rhombohedral MgNiF6 (magnesium nickel fluoride) (R-3, No. 148), holes in the valence band / r²SCAN+U + SOC (remark: The holes are so heavy that they may hop rather than move in bands, which the calculation assumes) / S at carrier concentration 1e+18 cm⁻³ and T = 600 K 899 μV K⁻¹ / S at carrier concentration 1e+19 cm⁻³ and T = 600 K 700 μV K⁻¹ / S at carrier concentration 1e+20 cm⁻³ and T = 600 K 502 μV K⁻¹ / S at carrier concentration 1e+21 cm⁻³ and T = 600 K 303 μV K⁻¹
ZnInAlSe4 (I-4), holes / HSE06 + SOC / S at carrier concentration 1e+18 cm⁻³ and T = 600 K 648 μV K⁻¹ / S at carrier concentration 1e+19 cm⁻³ and T = 600 K 452 μV K⁻¹ / S at carrier concentration 1e+20 cm⁻³ and T = 600 K 274 μV K⁻¹ / S at carrier concentration 1e+21 cm⁻³ and T = 600 K 132 μV K⁻¹
triclinic Ag2W2O7 (silver tungsten oxide) (P-1, No. 2), holes in the valence band / r²SCAN + SOC / S at carrier concentration 1e+18 cm⁻³ and T = 600 K 734 μV K⁻¹ / S at carrier concentration 1e+19 cm⁻³ and T = 600 K 536 μV K⁻¹ / S at carrier concentration 1e+20 cm⁻³ and T = 600 K 338 μV K⁻¹ / S at carrier concentration 1e+21 cm⁻³ and T = 600 K 140 μV K⁻¹
CaGe3S4 (Cmcm), electrons / HSE06 + SOC / S at carrier concentration 1e+18 cm⁻³ and T = 600 K -536 μV K⁻¹ / S at carrier concentration 1e+19 cm⁻³ and T = 600 K -344 μV K⁻¹ / S at carrier concentration 1e+20 cm⁻³ and T = 600 K -194 μV K⁻¹ / S at carrier concentration 1e+21 cm⁻³ and T = 600 K -102 μV K⁻¹
rhombohedral In6MoO12 (indium molybdenum oxide) (R-3, No. 148), conduction electrons / r²SCAN + SOC / S at carrier concentration 1e+18 cm⁻³ and T = 600 K -781 μV K⁻¹ / S at carrier concentration 1e+19 cm⁻³ and T = 600 K -582 μV K⁻¹ / S at carrier concentration 1e+20 cm⁻³ and T = 600 K -384 μV K⁻¹ / S at carrier concentration 1e+21 cm⁻³ and T = 600 K -184 μV K⁻¹
K(HF)(H2PO4) (P21/c), holes / r²SCAN + SOC (remark: The holes are so heavy that they may hop rather than move in bands, which the calculation assumes) / S at carrier concentration 1e+18 cm⁻³ and T = 600 K 862 μV K⁻¹ / S at carrier concentration 1e+19 cm⁻³ and T = 600 K 663 μV K⁻¹ / S at carrier concentration 1e+20 cm⁻³ and T = 600 K 465 μV K⁻¹ / S at carrier concentration 1e+21 cm⁻³ and T = 600 K 264 μV K⁻¹
orthorhombic BaLaAgSe3 (barium lanthanum silver selenide) (Cmcm, No. 63), holes in the valence band / HSE06 + SOC / S at carrier concentration 1e+18 cm⁻³ and T = 600 K 595 μV K⁻¹ / S at carrier concentration 1e+19 cm⁻³ and T = 600 K 398 μV K⁻¹ / S at carrier concentration 1e+20 cm⁻³ and T = 600 K 212 μV K⁻¹ / S at carrier concentration 1e+21 cm⁻³ and T = 600 K 77 μV K⁻¹
orthorhombic BiScO4 (bismuth scandium oxide) (Cmmm, No. 65), holes in the valence band / r²SCAN + SOC (remark: The undoped crystal's own electrons and holes change the coefficient by 10 μV/K or more up to 10¹⁹ per cm³ at 900 K, and the second set's often at heavier doping and lower temperature too. Those values, of which some even have their sign reversed, hang on the gap, and on giving electrons and holes the same relaxation time. r2SCAN usually makes a gap too narrow. HSE06 gives these bands a gap of 1.80 eV) / S at carrier concentration 1e+18 cm⁻³ and T = 600 K 653 μV K⁻¹ / S at carrier concentration 1e+19 cm⁻³ and T = 600 K 461 μV K⁻¹ / S at carrier concentration 1e+20 cm⁻³ and T = 600 K 268 μV K⁻¹ / S at carrier concentration 1e+21 cm⁻³ and T = 600 K 107 μV K⁻¹
monoclinic Mg2Sn2AsP3 (C2, No. 5), conduction electrons / r²SCAN + SOC / S at carrier concentration 1e+18 cm⁻³ and T = 600 K -402 μV K⁻¹ / S at carrier concentration 1e+19 cm⁻³ and T = 600 K -235 μV K⁻¹ / S at carrier concentration 1e+20 cm⁻³ and T = 600 K -182 μV K⁻¹ / S at carrier concentration 1e+21 cm⁻³ and T = 600 K -115 μV K⁻¹
Mg2TiO4 (P4122), electrons / HSE06 + SOC / S at carrier concentration 1e+18 cm⁻³ and T = 600 K -775 μV K⁻¹ / S at carrier concentration 1e+19 cm⁻³ and T = 600 K -577 μV K⁻¹ / S at carrier concentration 1e+20 cm⁻³ and T = 600 K -380 μV K⁻¹ / S at carrier concentration 1e+21 cm⁻³ and T = 600 K -191 μV K⁻¹
tetragonal CdSiN2 (I-42d, No. 122), conduction electrons / HSE06 + SOC / S at carrier concentration 1e+18 cm⁻³ and T = 600 K -443 μV K⁻¹ / S at carrier concentration 1e+19 cm⁻³ and T = 600 K -250 μV K⁻¹ / S at carrier concentration 1e+20 cm⁻³ and T = 600 K -92 μV K⁻¹
tetragonal CuMg14AlO16 (copper magnesium aluminum oxide) (P4/mmm, No. 123), conduction electrons / HSE06 + SOC / S at carrier concentration 1e+18 cm⁻³ and T = 600 K -449 μV K⁻¹ / S at carrier concentration 1e+19 cm⁻³ and T = 600 K -255 μV K⁻¹ / S at carrier concentration 1e+20 cm⁻³ and T = 600 K -94 μV K⁻¹
triclinic C8HCsN4O2 (P-1, No. 2), conduction electrons / r²SCAN + SOC (remark: The electrons are so heavy that they may hop rather than move in bands, which the calculation assumes) / S at carrier concentration 1e+18 cm⁻³ and T = 600 K -770 μV K⁻¹ / S at carrier concentration 1e+19 cm⁻³ and T = 600 K -572 μV K⁻¹ / S at carrier concentration 1e+20 cm⁻³ and T = 600 K -374 μV K⁻¹ / S at carrier concentration 1e+21 cm⁻³ and T = 600 K -174 μV K⁻¹
post-perovskite MgGeO3 (Cmcm), electrons / HSE06 + SOC / S at carrier concentration 1e+18 cm⁻³ and T = 600 K -434 μV K⁻¹ / S at carrier concentration 1e+19 cm⁻³ and T = 600 K -241 μV K⁻¹ / S at carrier concentration 1e+20 cm⁻³ and T = 600 K -86 μV K⁻¹
K2NiF4-type Rb2MgF4 (I4/mmm, No. 139), conduction electrons / HSE06 + SOC / S at carrier concentration 1e+18 cm⁻³ and T = 600 K -496 μV K⁻¹ / S at carrier concentration 1e+19 cm⁻³ and T = 600 K -300 μV K⁻¹ / S at carrier concentration 1e+20 cm⁻³ and T = 600 K -125 μV K⁻¹
orthorhombic Cs2Hg3S4 (cesium mercury sulfide) (Ibam, No. 72), conduction electrons / r²SCAN + SOC / S at carrier concentration 1e+18 cm⁻³ and T = 600 K -443 μV K⁻¹ / S at carrier concentration 1e+19 cm⁻³ and T = 600 K -250 μV K⁻¹ / S at carrier concentration 1e+20 cm⁻³ and T = 600 K -93 μV K⁻¹
monoclinic Bi(HSeO3)(SeO3) (Cc, No. 9), conduction electrons / HSE06 + SOC / S at carrier concentration 1e+18 cm⁻³ and T = 600 K -681 μV K⁻¹ / S at carrier concentration 1e+19 cm⁻³ and T = 600 K -482 μV K⁻¹ / S at carrier concentration 1e+20 cm⁻³ and T = 600 K -284 μV K⁻¹ / S at carrier concentration 1e+21 cm⁻³ and T = 600 K -91 μV K⁻¹
rhombohedral TlAsF6 (R-3, No. 148), conduction electrons / HSE06 + SOC / S at carrier concentration 1e+18 cm⁻³ and T = 600 K -662 μV K⁻¹ / S at carrier concentration 1e+19 cm⁻³ and T = 600 K -464 μV K⁻¹ / S at carrier concentration 1e+20 cm⁻³ and T = 600 K -270 μV K⁻¹ / S at carrier concentration 1e+21 cm⁻³ and T = 600 K -105 μV K⁻¹
tetragonal ordered Mg2Ge0.5Si0.5 (P4/mmm, No. 123), holes in the valence band / r²SCAN + SOC (remark: The undoped crystal's own electrons and holes change the coefficient by 10 μV/K or more up to 10¹⁹ per cm³ at 600 K and up to 10²⁰ at 900 K, and the second set's often at heavier doping and lower temperature too. Those values hang on the gap, and on giving electrons and holes the same relaxation time. r2SCAN usually makes a gap too narrow. HSE06 gives these bands a gap of 0.39 eV) / S at carrier concentration 1e+18 cm⁻³ and T = 600 K 93 μV K⁻¹ / S at carrier concentration 1e+19 cm⁻³ and T = 600 K 385 μV K⁻¹ / S at carrier concentration 1e+20 cm⁻³ and T = 600 K 249 μV K⁻¹ / S at carrier concentration 1e+21 cm⁻³ and T = 600 K 89 μV K⁻¹
triclinic C16H12Ag2N8 (P-1, No. 2), holes in the valence band / r²SCAN + SOC / S at carrier concentration 1e+18 cm⁻³ and T = 600 K 690 μV K⁻¹ / S at carrier concentration 1e+19 cm⁻³ and T = 600 K 492 μV K⁻¹ / S at carrier concentration 1e+20 cm⁻³ and T = 600 K 296 μV K⁻¹ / S at carrier concentration 1e+21 cm⁻³ and T = 600 K 106 μV K⁻¹
tetragonal TaN (tantalum nitride) (I41md, No. 109), conduction electrons / HSE06 + SOC / S at carrier concentration 1e+18 cm⁻³ and T = 600 K -624 μV K⁻¹ / S at carrier concentration 1e+19 cm⁻³ and T = 600 K -430 μV K⁻¹ / S at carrier concentration 1e+20 cm⁻³ and T = 600 K -242 μV K⁻¹ / S at carrier concentration 1e+21 cm⁻³ and T = 600 K -115 μV K⁻¹
TlPO4 (Cmcm), holes / r²SCAN + SOC / S at carrier concentration 1e+18 cm⁻³ and T = 600 K 720 μV K⁻¹ / S at carrier concentration 1e+19 cm⁻³ and T = 600 K 522 μV K⁻¹ / S at carrier concentration 1e+20 cm⁻³ and T = 600 K 328 μV K⁻¹ / S at carrier concentration 1e+21 cm⁻³ and T = 600 K 158 μV K⁻¹
Ba2Ca2P2Se (I4/mmm), holes / HSE06 + SOC / S at carrier concentration 1e+18 cm⁻³ and T = 600 K 613 μV K⁻¹ / S at carrier concentration 1e+19 cm⁻³ and T = 600 K 415 μV K⁻¹ / S at carrier concentration 1e+20 cm⁻³ and T = 600 K 221 μV K⁻¹ / S at carrier concentration 1e+21 cm⁻³ and T = 600 K 75 μV K⁻¹
trigonal AgMgAlF6 (silver magnesium aluminum fluoride) (P-31c, No. 163), holes in the valence band / r²SCAN + SOC (remark: The holes are so heavy that they may hop rather than move in bands, which the calculation assumes) / S at carrier concentration 1e+18 cm⁻³ and T = 600 K 860 μV K⁻¹ / S at carrier concentration 1e+19 cm⁻³ and T = 600 K 661 μV K⁻¹ / S at carrier concentration 1e+20 cm⁻³ and T = 600 K 463 μV K⁻¹ / S at carrier concentration 1e+21 cm⁻³ and T = 600 K 263 μV K⁻¹